Simulation summary

According to rev-vdW-DF2, CH$_3$CH(ads) → CH$_3$C(ads) + H(ads) on Si-terminated C54-phase TiSi$_2$(111) (remark: this method missed its lab check) has an E$_a$ from the adsorbed reactant of 0.59 eV.
At the PBEsol ΔSCF on r²SCAN+rVV10 geometries level, an N atom (in C6H18HfMgN3O; bonded to 2 C and Hf; one of 2 alike) of the adsorbed product of the step Mg-O-H* + Hf(NMe2)4 → Mg-O-Hf(NMe2)3* + HNMe2 (earlier: MgCp2 binds at O-H and loses Cp as CpH, then H2O replaces the grafted group's Cp with OH, releasing CpH) on α-cristobalite SiO2(101) with 4.9 single silanols per nm² (coverage 0.61 per nm²) (remark: not checked against measurements; the product may have lower forms) shows a ΔE$_B$(N 1s) vs. N bonded to 2 C and 1 Hf in Hf(NMe2)4(g) of 0.53 eV.
According to r2SCAN, an O atom (bonded to 1 In, 1 Ga and 1 Zn; 2.59 Å from the defect) at an O vacancy holding one H (charge +1; as H on metal; the missing O was bonded to 2 Ga and 1 Zn; nearest metals Ga at 1.8 Å, Zn at 2.0 Å, Ga at 2.8 Å, In at 2.9 Å and In at 3.4 Å) in a-InGaZnO$_4$ (remark: such values missed their lab check; a learned potential made the glass; includes a lasting rearrangement of the glass) has a C_Q (e²qQ/h) of ¹⁷O of 5.15 MHz and an electric-field-gradient (EFG) asymmetry η of 0.40.
According to r²SCAN+rVV10, polar orthorhombic (Pca21) ZrO$_2$ with Nb on 3.12% of the cation sites and N on 1.56% of the anion sites (fully relaxed, one Zr$_{31}$NbO$_{63}$N SQS, uniform switching through the tetragonal P4_2/nmc structure) (remark: not checked against measurements) has a barrier height for polarization switching of 39.1 meV per formula unit, an energy offset of the reversed-polarization state from the starting state, without dopant migration of -0.2 meV per formula unit and a spontaneous polarization P$_s$ (half the switched charge along c) of 53.4 μC/cm².
At the r²SCAN+rVV10 level, adsorption system of B$_2$H$_6$ on hydroxylated ZrO$_2$($\bar{1}$11) (monoclinic phase), 4.5 bridging OH nm^-2 (adsorbed as the whole molecule, 0.75 per square nanometre) (remark: at best metastable, as a reacted form is lower in r2SCAN+rVV10) shows a shortest H_ads–Zr_surf bond distance of 2.49 Å and a largest change in d(B–H) from the free to the adsorbed molecule of 0.017 Å.
According to r²SCAN on r²SCAN+rVV10 geometries, reacted HCl (split into Cl (on Ge) and H (on Ge)) on clean Ge(100)-p(2×2) surface with asymmetric dimers (coverage 0.78 × 10¹⁴ cm⁻²) (remark: other products may be lower) has a vacuum-level shift upon adsorption (vs. the adsorbate-free surface) of 0.25 eV.
At the ωB97M-V/SMD//B3LYP-D4 level, the aqueous cleavage of the Si-Ge bond of Si(OSiH3)3-GeH3 (a cluster model of SiGe under its native oxide) by F⁻ (plus 3 explicit H2O, etchant conc. 1 M, proceeding associatively) (remark: this method missed its lab check; in ωB97M-V/SMD it lies below a neighboring minimum, so is no barrier from that side) shows a free energy of the Si–F bond-forming transition state TS1 relative to the isolated reactants at 25 °C of 38.9 kJ/mol.
At the RPBE level, a silicon dangling bond back-bonded to three silicon atoms near the interface of SiO$_2$ with Si(001) (0.7 Å into the Si from interface 2, total charge 0, reaction: Si-H → bare Si + H on a nearby anion) (remark: one path at one site in one model; the same calculation in HSE06 missed its lab check) shows a forward energy barrier of 2.17 eV.
At the B2GP-PLYP-D3(BJ)//ωB97X-D3(BJ) level, the gas-phase dissociation MnI(CO)4 → MnI(CO)3 + CO (remark: not checked against measurements; a ground state's spin is unsure) shows a bond dissociation energy D_0 of 1.46 eV.
According to HSE06, vacant O site in amorphous Ga–Zn oxide (Ga:Zn = 1:1) (162-atom cell, configuration 5, Fermi energy at the conduction band edge, ½O$_2$ reference) (remark: a learned potential made the glass; not checked against measurements; a lower path may be missing) has a formation energy of the most stable site plus percolation barrier for migration, charge +2 of 5.02 eV.
According to LAK on r²SCAN geometries, a Zn atom (bonded to 4 O; 3.16 Å from the defect) at an O vacancy holding two H (charge 0; as two H on metals; the missing O was bonded to 2 Ga and 1 Zn; nearest metals Ga at 1.9 Å, Ga at 2.0 Å, Zn at 2.2 Å, Ga at 3.1 Å and Ga at 3.2 Å) in a-In–Ga–Zn–O with cation ratio In:Ga:Zn = 1:3:2 (remark: such values missed their lab check; a learned potential made the glass) has a ⁶⁷Zn quadrupolar coupling constant C_Q of 24.9 MHz.
According to r²SCAN+rVV10, t-ZrO$_2$:Be (P42/nmc) with 3.12% Be on the cation sublattice and 1.56% charge-compensating V_O on the O sublattice (coherent with the (001) plane of the polar phase at -2% biaxial strain, in its own most stable orientation, one SQS supercell (Zr$_{31}$BeO$_{63}$)) (remark: not checked against measurements) has an average high-frequency dielectric constant ε$_∞$ of 5.03.
At the transition-state theory on ωB97M(2)//PBE0-D3(BJ) with Lindemann falloff level, the gas-phase reaction SiH4 → SiH2 + H2 (remark: the same calculation in ωB97M-V missed its lab check on main-group rates) shows a log10 of the rate constant in s⁻¹ at 300 °C in 100 Pa of N$_2$ of -10.2.
At the rev-vdW-DF2 level, a CuAl(001) slab (C2/m) (outer planes as cut: Cu/Cu/Al/AlCu at depths of 0.0/0.1/1.3/1.4 Å, axes: 12.1 × 4.1 × 6.9 Å) (remark: not checked against measurements) shows an E$_{vac}$ − E$_F$ of 4.91 eV.
According to r²SCAN+rVV10 + harmonic transition-state theory on rescaled rev-vdW-DF2 geometries and vibrations, near-surface diffusion of O deeper into Ni/Si-terminated NiSi(111) (axes b < a < c, the most weakly bound atom of an adsorbed layer of 10.4 O atoms/nm² (8 per cell), with the others left on the surface, from its most stable site on the surface to that up to 2.15 Å deep) (remark: not checked against measurements; the layer reconstructs the surface, and other reconstructions may be lower; the saddle leads to a state with another adatom moved) has a log10 of the rate coefficient in 1/s at 200 °C of -1.6, a log10 of the rate coefficient in 1/s at 300 °C of 1.0 and a log10 of the rate coefficient in 1/s at 400 °C of 2.8.
According to r²SCAN-D4//ωB97X-D3(BJ), the gas-phase dissociation InMe(NH3) → InMe + NH3 (remark: not checked against measurements) has a bond dissociation energy D_0 of 0.37 eV.
According to transition-state theory on optB88-vdW//r²SCAN+rVV10, the reaction Si-H* + MoO2Cl2 → Si-Cl* + MoHO2Cl at a full inhibitor layer of butylphosphonic acid (bound by BuPO3H2 + H* → PC4H10O3* + H2; 5.1 per nm²), less one molecule per cell, on Si(100)-(2×1), with one H on each dimer atom (1.18 nm² cell, gas at 10 Pa) (remark: not checked against measurements; with estimated vibrations) has a −k$_B$ d ln k$_{des}$/d(1/T) of the gaseous product at 400 °C of 1.10 eV and a decadic logarithm of the rate constant for release of the gaseous product from the surface in s⁻¹ at 400 °C of 8.5.
According to LAK on r²SCAN geometries, SiGe (F-43m) with a substitutional bismuth concentration of 1.5×10²¹ cm⁻³ (6.25% of the germanium sublattice) (non-SOC calculation, ordered alloy host at its undoped r2SCAN lattice constants, periodic neutral impurity array) (remark: the same calculation in HSE06 missed its lab check) has an electron optical mass (pristine host, rigid-band model, same carrier concentration) of 0.406 mₑ and an unscreened ħω_p (undoped host, rigid bands, same electron concentration) of 2.23 eV.
According to HSE06 on r²SCAN geometries, an interstitial Cu atom in organosilicate glass (SiCOH) with a single methyl group per Si (E$_F$ = E$_g$/2 above the VBM) (remark: not checked against measurements; the glass is a bond-switching model) has a charge state with the lowest formation energy of 1 e.
At the LAK on r²SCAN geometries level, a Zn atom (bonded to 4 O at 1.94 to 2.01 Å) in a-In–Ga–Zn–O with cation ratio In:Ga:Zn = 3:2:1 (quenched sample no. 2, free of defects) (remark: such values missed their lab check; a learned potential made the glass) shows a ⁶⁷Zn quadrupolar coupling constant C_Q of -16.9 MHz.
According to CCSD(T)//ωB97X-D3(BJ), the dissociation of gaseous AlCl(OSiH$_3$) into AlCl and SiH$_3$O (remark: not checked against measurements) has a bond dissociation energy D_0 of 3.75 eV.
At the HSE06 (partly with r²SCAN force constants) + T-matrix and Boltzmann transport level, a N$_{O}$ center in zincite (zinc oxide) (-1 charge state, 1 × 10²⁰ defects per cm³, excluding scattering by free carriers, isotropic average) (remark: the same calculation in r2SCAN missed its lab check on dopants that give free carriers; the defect's scattering is probably a little low) shows a lattice thermal conductivity κ$_L$ at 300 K including only the force-constant perturbation of the defect of 51.0 W/m·K.
At the a mean-field microkinetic model on rev-vdW-DF2 (worse than guessing on published processes) level, thermal ALD of Mo on Mo(321) using sequential pulses of Cp2MoH2, O$_3$ and H$_2$ (doses: 10 Pa for 2 s then 100 Pa for 10 s then 100 Pa for 10 s, with 5 s purges) (remark: this model missed its lab check; every site acts as a step edge in the model; the precursor already loosens a ligand as it lands; the model has no sink for the precursor's carbon, so any that stays limits growth; saturation is unsure, as dense layers rebuild the surface; by-products leave only because the model's crowding weakens their binding; self-limited growth, with solid MoO2 favoured) shows a net areal density of Mo atoms added per cycle at 200 °C of 1.9 atoms/nm².
At the PBEsol level, a 5-atom Cu cluster on β-Si3N4(0001) with 6.0 Si-H and 6.0 NH per nm² (lowest-energy isomer identified, without surface reaction) (remark: the same calculation in r2SCAN+rVV10 missed its lab check; rests on an intact structure that is metastable against reacting with the surface) shows an energy per atom to break the cluster up completely into isolated adatoms on the surface of 1.36 eV, an E$_{detach}$ (one atom to an isolated adatom) of 1.59 eV, an energy per metal atom referenced to the bulk phase of the metal of 1.77 eV, a per-atom atomisation energy of the adsorbed cluster into gas-phase atoms, leaving the clean slab of 2.31 eV and a dissociation energy into adsorbed 3-atom and 2-atom clusters of 1.51 eV.